Formula & Space group & System & Method & Remark & Result \\
\hline
NaCl-type RbBr & - & (001) surface, 6.8 Å film & DFT-PBE & - & ionization potential 5.82 eV \\
ordered PdGe₀.₅Si₀.₅ & No. 4 & (100) surface, 9.9 Å film & PET-MAD-S 1.6 (machine-learned potential) & - & E_surf 0.76 J m-2 \\
ordered GaP₀.₄As₀.₂Sb₀.₄ & No. 8 & neutral gallium-on-antimony antisite (site 2 of 2), 30-atom cell & PBE+D3 & - & computed HOMO-LUMO gap 0.000 eV \\
zinc-blende SnC & - & substitutional nitrogen on the carbon site, 1 in 16 & DFT-PBEsol & - & a-axis lattice constant 5.033 Å; avg. dopant–NN distance (4 neighbors) 2.201 Å; relative change in mean atomic volume 0.015 % \\
ordered SrHf₀.₅Zr₀.₅O₃ & No. 12 & - & WC & doubtful: it includes the strain energy of another functional's geometry & excess enthalpy over a mechanical mixture of Imma SrHfO₃ and Imma SrZrO₃ 0.013 meV atom⁻¹ \\
TiGeSi & F222 & - & DFT-r2SCAN & - & density of states N(E) averaged over approximately EF ± 0.2 eV 0.341 states/eV per atom \\
ZrSc₅GaTe₂ & No. 38 & - & DFT-PBE & - & density of states N(E) averaged over approximately EF ± 0.4 eV 0.926 states/eV per atom \\
Hf2V2GeSi & P4mm & neutral Hf vacancy (13-fold site), 24-atom cell, from the pure elements & WC & doubtful: it includes the strain energy of another functional's geometry & defect formation enthalpy ΔHf 4.65 eV \\
LiInSe₂ & No. 33 & neutral lithium-on-indium antisite, 32-atom cell, from the pure elements & DFT-PBE & - & defect formation enthalpy ΔHf 1.93 eV \\
CsBrF & No. 139 & (110) surface, 9.1 Å film & HSE06@PBE & - & computed band-gap energy 3.94 eV \\
WReS₄ & No. 12 & - & rev-vdW-DF2 & - & atomic volume 17.7 A^3/atom \\
ordered YSc₁.₅In₀.₅N₃ & No. 8 & - & DFT-PBE & - & orientationally averaged effective hole mass (harmonic average) 0.523 mₑ; excess enthalpy over a mechanical mixture of C2/m Sc₅InN₆ and C2/m Y₅InN₆ 36.38 meV atom⁻¹ \\